Calculated properties

formula  space group  system  experiment  method  ionization energy [eV]
NaCu(SO4)F  C2/c  (100)-oriented surface, O-terminated, with O and NaCuSF beneath, from the bulk band edges  -  r2SCAN  7.29
NaSbF6 (sodium hexafluoroantimonate)  Fm-3m  (110)-oriented surface, terminated by 2 F, with NaSbF2 beneath, from the bulk band edges  -  HSE06  11.73
SnC2O4 (tin(II) oxalate)  C2/c  (10-1)-oriented surface, O-terminated, with O and C beneath, from the bulk band edges  -  HSE06  7.61
W3TeO12  P1  (100)-oriented surface, terminated by 2 O, with O and WTe beneath, from the bulk band edges  -  r2SCAN  9.58
CaSeO4 (calcium selenate)  I41/a  (101)-oriented surface, Ca-terminated, with O beneath, from the bulk band edges  -  HSE06  7.70
C5H16Cl2MgO9P2  P-1  (001)-oriented surface, H-terminated, with half a layer of H and H beneath, from the bulk band edges  -  r2SCAN+rVV10  6.61
α-zinc pyrovanadate  -  (11-1)-oriented surface, O-terminated, with O and ZnO beneath, from the bulk band edges  -  r2SCAN  7.39
Sr14Al8Ge3  R-3  (10-11)-oriented surface, terminated by Sr2Al (out of Sr3Al2), with Al beneath, from the bulk band edges  -  r2SCAN  3.02
KIn3Cr2O8(OH)6  R-3m  (01-12)-oriented surface, O-terminated, with 2 O, O and Cr beneath, from the bulk band edges  -  HSE06  8.71
SiO2 (silica)  P6322  (10-10)-oriented surface, terminated by half a layer of O, with Si2O beneath, from the bulk band edges  SiO2 (amorphous): ionisation energy 9.4 eV  r2SCAN  8.50
Na3SbO3  I-43m  (110) surface, ending in Na over O and Sb, from the bulk band edges  -  HSE06  4.85
Ba3Al2As4  Pnma  (001)-oriented surface, Ba-terminated, with As beneath, from the bulk band edges  -  HSE06  3.14